DFT results

When coherently strained V on Ir(100) is calculated with rev-vdW-DF2 (remark: the same calculation in r2SCAN+rVV10 missed its lab check on wetting), the film growth energy per atom for ML 1 with unstrained bulk metal as the reference (negative sign = wetting) is -0.41 eV, the γ(1 ML/substrate) − γ(bare substrate), with μ_metal = E_bulk is -0.89 J m⁻² and the E_buried − E_overlayer per film atom, for the first monolayer under the top substrate layer is -1.05 eV. When the decomposition of adsorbed SiClI to adsorbed SiCl and adsorbed I on silicon-terminated TiSi(210) (indexed with b < c < a) is calculated with optB88-vdW//rev-vdW-DF2 (remark: not checked against measurements), the reaction energy for separately adsorbed reactants and products is 0.08 eV. When an adlayer of CH3C on the Si termination of NbSi2(10-12) (cell cross-section 1.53 nm^2) is calculated with rev-vdW-DF2, the work function of the adsorbate-covered surface at 4.6 per nm² is 4.16 eV and the average net Bader charge on each adsorbate at 4.6 nm^-2 is -1.58 e. We ran RPBE//r²SCAN+rVV10 on the reaction O-H* + AlEt3 → O-AlEt2* + C2H6 (first ligand exchange) on hydroxylated m-HfO2(-111) (2.3 terminal OH nm⁻², 2.3 bridging OH nm⁻²) (periodic surface cell, 1.31 nm²) (remark: not checked against measurements) and found that its precursor-state adsorption energy before reaction (negative = bound) is -0.23 eV and its E_rxn at the most stable site found (separated products vs. separated reactants) is -2.30 eV.